{"formula": "the reaction CH2CH* → C2H2* + H* on Ru(10-15)", "xc": "r²SCAN+rVV10//rev-vdW-DF2", "remark": "not checked against measurements", "reaction energy (each species adsorbed separately) [eV]": -0.67}
{"formula": "gas-phase ion-pair formation e⁻ + CuCp(PF3) → Cu(PF3)⁺ + Cp⁻ + e⁻", "xc": "B2GP-PLYP-D3(BJ)//ωB97X-D3(BJ)", "remark": "not checked against measurements", "thermochemical threshold energy at 0 K [eV]": 8.71}
{"formula": "low-density non-crystalline InGaZnO4 (mass density 5.53 g/cm³)", "case": "O atom (bonded to 3 In and 1 Zn at 2.02 to 2.19 Å), defect-free, quenched sample 2", "xc": "DFT (r2SCAN)", "remark": "such values missed their lab check; a learned potential made the glass", "quadrupole coupling C_Q of ¹⁷O [MHz]": -2.25, "field-gradient asymmetry η": 0.75}
{"formula": "amorphous In-Ga-Zn oxide (In:Ga:Zn = 5:1:6)", "case": "O atom (bonded to 2 In and 2 Zn; 3.47 Å from the defect) at interstitial H (charge +1; as a hydroxyl; nearest metals Zn at 2.3 Å, In at 2.4 Å, In at 2.5 Å, Zn at 2.6 Å and In at 3.0 Å)", "xc": "DFT (r2SCAN)", "remark": "such values missed their lab check; a learned potential made the glass", "quadrupole coupling C_Q of ¹⁷O [MHz]": -3.49, "field-gradient asymmetry η": 0.47}